Computed values

zinc-blende strontia (F-43m) by AFQMC => bulk modulus 64 GPa [experiment: SrO (phase not stated): bulk modulus 87.7 GPa (80 K, from single-crystal elastic constants)]
CaLiLuIn (F-43m) by DFT-HSE06 => bulk modulus 40 GPa
ordered Ta2.5Nb0.5Si (P-4m2) by DFT-PBEsol => bulk modulus 208 GPa
Cs2K2BeAs2 (R-3m) by DFT-PBEsol => bulk modulus 15 GPa
V2N (divanadium nitride) (Pnnm) by DFT-PBEsol => bulk modulus 280 GPa
HfRuPdGa (I-4m2) by DFT-HSE06 => bulk modulus 193 GPa
SrZnInSi2 (Imm2) by PET-OMAD-S (machine-learned potential) => bulk modulus 60 GPa
Sr2AgAs (Fm-3m) by DFT-PBEsol => bulk modulus 42 GPa
Fr5HBr4 (I4/m) by PET-MAD-S 1.6 (machine-learned potential) => bulk modulus 9 GPa
Sc2TiSnN (P4/mmm) by DFT-PBEsol => bulk modulus 130 GPa
La2Te3 (lanthanum sesquitelluride) (R-3c) by PET-MAD-S 1.6 (machine-learned potential) => bulk modulus 42 GPa
Cu2MgGeSe4 (I-42m) by PET-MAD-S 1.6 (machine-learned potential) => bulk modulus 59 GPa
MgScCu2 (Fm-3m) by DFT-PBEsol => bulk modulus 89 GPa
CsAgTe (P-6m2) by PET-OMAD-S (machine-learned potential) => bulk modulus 25 GPa
MgTiAu4 (Cmmm) by DFT-HSE06 => bulk modulus 141 GPa
Sr5MgSe6 (C2/m) by DFT-PBEsol => bulk modulus 47 GPa